| Formula | Symmetry | Functional | Total magnetic moment per atom [μB per atom] |
|---|---|---|---|
| Sc-Fe-Sn compound Sc8FeSn2 | No. 71 | r²SCAN | 0.4 |
| Sc3Fe7Ga2 | R-3m | r²SCAN | 1.1 |